Task: estimate the DFT (r2SCAN) result for a Ga atom (bonded to 4 O; 3.82 Å from the defect) at an O vacancy (charge 0; the missing O was bonded to 1 In and 2 Ga; nearest metals Ga at 1.5 Å, In at 1.9 Å, Ga at 2.7 Å, Zn at 3.2 Å and Zn at 3.3 Å) in low-density a-InGaZnO4 (ρ = 4.75 g/cm³) (remark: such values missed their lab check; a learned potential made the glass; the sign means little, as η is near 1).
Answer: ⁷¹Ga quadrupolar coupling constant C_Q 13.9 MHz and η_Q 0.92